Computed values

At the DFT (LDA) level, monoclinic Na2CdSnSSe3 (space group Cm) shows a calculated minimum direct band gap of 0.814 eV.
At the GW (G₀W₀@r²SCAN) level, orthorhombic BiN2F5 (space group Immm) (+1.5% (100) biaxial strain) shows a calculated minimum direct band gap of 6.690 eV.